1. D03 Fe3Ga, aluminum atom occupying an iron lattice site (Al_Fe) (next to 8 Fe), 1 in 24: PBEsol+DMFT largest lasting moment of a d shell in the paramagnet 2.287 μB, largest instantaneous moment of a d shell 2.581 μB
2. trigonal CoAl in P3m1, #156, (11-20) surface plane, 6.7 Å film: HSE06 work function 4.27 eV
3. PtAgCu2 in P4/mmm, (110) surface, 5.9 Å film: EV93 (remark: doubtful) density of states within about 0.2 eV of the Fermi level 0.378 states/eV per atom
4. monoclinic Zr6FeZn in C2/m, #12, neutral zinc-on-zirconium antisite defect (Zn_Zr) (13-fold site), 32-atom cell: PBEsol density of states within about 0.4 eV of the Fermi level 0.973 states/eV per atom, spin polarisation near the Fermi level 0.87 %, net spin moment of the cell 1.446 μB, largest spin moment on one atom 0.698 μB
5. hexagonal MgZr6Sn in P-6m2, #187, gallium atom occupying a tin lattice site (Ga_Sn), 1 in 6: r2SCAN lattice constant a 6.315 Å, lattice constant c 5.158 Å, mean distance from the doped site to its 12 nearest neighbours 3.113 Å, change in volume per atom -0.625 %
6. tetragonal CaMgSn6 in P4/mmm, #123: LDA density of states within about 0.4 eV of the Fermi level 0.463 states/eV per atom
7. Sc2AgAuAl2 in P3: HSE06 density of states within about 0.4 eV of the Fermi level 0.235 states/eV per atom
8. Mn6Co5Ga in Cmmm, (010) surface, 6.0 Å film: r2SCAN net moment 2.61 μB/atom